Simulation summary

N2O adsorbed on bare Al(111), coverage 0.91 per nm², intact by r²SCAN+rVV10 (remark: at best metastable, as a reacted form is lower in r2SCAN+rVV10) → ΔWF on adsorption 0.37 eV
AlCl3 adsorbate on the Al-terminated θ-CuAl2(001) surface carrying 2.2 hfac nm⁻², 1.83 nm² cell, hfac: hexafluoroacetylacetonate by rev-vdW-DF2 (remark: the layer rearranges into a lower form than its reference; the search may have missed a lower arrangement of the layer) → adsorption-induced work function shift Δφ 0.18 eV, largest harmonic frequency of the adsorbed species 515 1/cm